Ru5Al2In (space group Cmmm); PBEsol; DOS within ~0.2 eV of E_F: 0.672 states/eV per atom; spin polarization near the Fermi level: 3.23 %; largest atomic spin magnetic moment: 1.328 Bohr magnetons
PdGaF6 (space group C2/m); PBEsol (remark: doubtful: the average over energy may be far from the value at the Fermi level itself, and can even change the other way); DOS within ~0.2 eV of E_F: 0.675 states/eV per atom
YCu4Al2 (space group I4/mmm), -1.2% equibiaxial strain in (001); r2SCAN; DOS within ~0.2 eV of E_F: 0.356 states/eV per atom; ΔE vs. the undeformed cell: 4.160 meV per atom; ⟨σ_∥⟩ (tension positive): -3.688 GPa
Hf5Mn4Cu (space group P4/mmm), -2.4% uniaxial strain along [110]; HSEsol; DOS within ~0.2 eV of E_F: 0.576 states/eV per atom; spin polarization near the Fermi level: -38.76 %; largest atomic spin magnetic moment: 3.267 Bohr magnetons
Ti4CdSb (space group P-6m2); PBEsol; DOS within ~0.2 eV of E_F: 0.997 states/eV per atom
Hf3Se4Te2 (space group C2/m); rev-vdW-DF2; DOS within ~0.2 eV of E_F: 0.147 states/eV per atom
ZnGa2GeO6 (space group P-6m2); rev-vdW-DF2; DOS within ~0.2 eV of E_F: 0.076 states/eV per atom
VNbO4 (space group P-4m2); PBEsol+SOC; DOS within ~0.2 eV of E_F: 0.292 states/eV per atom; largest atomic spin magnetic moment: 1.737 Bohr magnetons; magnitude of the largest atomic orbital magnetic moment: 0.034 Bohr magnetons
Zr2TiGe2 (space group P4/mbm), with the lattice vectors of Zr2TiSi2; OFR2; DOS within ~0.2 eV of E_F: 0.965 states/eV per atom
Zr3Ru2Cu (space group Cmmm), on the lattice of Zr3Fe2Cu; r2SCAN; DOS within ~0.2 eV of E_F: 0.575 states/eV per atom
SrCo2O3 (space group Cmmm), shear strain of +2.25% between the [001] and [010] directions; r2SCAN; DOS within ~0.2 eV of E_F: 0.410 states/eV per atom; spin polarization near the Fermi level: -47.70 %; ΔE vs. the undeformed cell: 0.381 meV per atom; shear stress τ: 0.416 GPa
Ge3C (space group Imm2); r²SCAN+rVV10; DOS within ~0.2 eV of E_F: 0.063 states/eV per atom
In4NAs3 (space group P3m1), +3% uniaxial strain along [0001]; LDA; DOS within ~0.2 eV of E_F: 0.127 states/eV per atom
ordered In0.5Al0.5As0.5Sb0.5 (space group Pmmn); HSE06; DOS within ~0.2 eV of E_F: 0.303 states/eV per atom
PdPt4Ni3 (space group I4/mmm), +1% equibiaxial strain in (110); HSE06; DOS within ~0.2 eV of E_F: 0.418 states/eV per atom; spin polarization near the Fermi level: -35.87 %; largest atomic spin magnetic moment: 1.403 Bohr magnetons
B1 cadmium monoxide, with the lattice vectors of CaO; MS2; DOS within ~0.2 eV of E_F: 0.268 states/eV per atom; avg. Fermi velocity v_F: 2.166 10⁵ m/s
La2CuAu3Sn4 (space group P-4m2), -0.8% equibiaxial strain in (110); r2SCAN; DOS within ~0.2 eV of E_F: 0.363 states/eV per atom; ΔE vs. the undeformed cell: 1.429 meV per atom; ⟨σ_∥⟩ (tension positive): -1.086 GPa
TiOBr (space group Pmmn); r²SCAN+rVV10+SOC; DOS within ~0.2 eV of E_F: 0.542 states/eV per atom
trigonal barium silicide (space group P-3m1), +1.5% biaxial (11-20) strain at constant perpendicular cell length; HSE06; DOS within ~0.2 eV of E_F: 0.192 states/eV per atom; avg. Fermi velocity v_F: 6.653 10⁵ m/s
corundum-type V2O3 (space group R-3c), +2% uniaxial strain along [11-20]; r2SCAN; DOS within ~0.2 eV of E_F: 0.499 states/eV per atom; spin polarization near the Fermi level: 100 %; largest atomic spin magnetic moment: 1.906 Bohr magnetons; ΔE vs. the undeformed cell: 0.804 meV per atom; stress along the uniaxial loading direction (positive for tension): 2.167 GPa; vs lab value: unstrained V2O3 (R-3c): ordered moment 1.2 μB (for V)
rocksalt cadmium(II) telluride, -1.5% equibiaxial strain in (110); AM05; DOS within ~0.2 eV of E_F: 0.464 states/eV per atom; avg. Fermi velocity v_F: 6.012 10⁵ m/s; ΔE vs. the undeformed cell: 3.225 meV per atom; ⟨σ_∥⟩ (tension positive): -1.272 GPa
KAlHfTiO6 (space group F-43m); HSE06; DOS within ~0.2 eV of E_F: 0.277 states/eV per atom
VCrB2 (space group Amm2); r²SCAN+rVV10; DOS within ~0.2 eV of E_F: 0.523 states/eV per atom; avg. Fermi velocity v_F: 3.617 10⁵ m/s
neptunium dihydride (NpH2) (space group Fm-3m), +1.6% equibiaxial strain in (001); r²SCAN+SOC (remark: not the ground state); DOS within ~0.2 eV of E_F: 0.885 states/eV per atom; largest atomic spin magnetic moment: 3.303 Bohr magnetons; magnitude of the largest atomic orbital magnetic moment: 1.461 Bohr magnetons
Hf3SSeTe4 (space group P3m1), at 6 GPa; r²SCAN+D3(BJ); DOS within ~0.2 eV of E_F: 0.213 states/eV per atom
BaYSb (space group I4/mmm); r2SCAN; DOS within ~0.2 eV of E_F: 1.295 states/eV per atom
Mo3IrN (space group Pm-3m); r²SCAN-L; DOS within ~0.2 eV of E_F: 0.930 states/eV per atom
Ba2PdNiSb2 (space group P-6m2); GAM; DOS within ~0.2 eV of E_F: 0.857 states/eV per atom; spin polarization near the Fermi level: -29.12 %; largest atomic spin magnetic moment: 0.314 Bohr magnetons
V5Ge (space group P-62m); LDA; DOS within ~0.2 eV of E_F: 1.187 states/eV per atom
ordered Hf0.5Zr0.5Si (space group P4/mmm); PBEsol; DOS within ~0.2 eV of E_F: 0.239 states/eV per atom; avg. Fermi velocity v_F: 3.850 10⁵ m/s
Hf3Rh (space group Pm-3n); BLYP; DOS within ~0.2 eV of E_F: 1.264 states/eV per atom
ScPt2Ni (space group I4/mmm); PBEsol; DOS within ~0.2 eV of E_F: 1.124 states/eV per atom; avg. Fermi velocity v_F: 2.275 10⁵ m/s; spin polarization near the Fermi level: -49.15 %; Voigt–Reuss–Hill shear modulus: 82.22 GPa; E_Hill: 216.7 GPa; elastic stiffness constant C11: 272.9 GPa